DFT results

Q: What does r2SCAN+rVV10 give for CaCdF4 in #123?
A: The shear modulus is 40 GPa and the modulus of elasticity is 106 GPa.

Q: What does r2SCAN give for OsAl3 in #194?
A: The shear modulus is 88 GPa and the modulus of elasticity is 223 GPa.

Task: estimate the r2SCAN result for PdGa2 in #225.
Answer: shear modulus 18 GPa and modulus of elasticity 52 GPa

Task: estimate the r2SCAN result for NaGaGe2O6 pyroxene.
Answer: shear modulus 53 GPa and modulus of elasticity 135 GPa